First-principles data

DFT (r2SCAN) run on Co-doped Σ5 (210)[001] symmetric tilt grain boundary of bcc Nb, 0.98 nm² per solute atom (remark: this method missed its lab check; the two sides sheared, so it depends on the coverage) finished: impurity segregation energy from substitutional solution in bulk niobium, energetically most favourable site (negative if bound) = -0.62 eV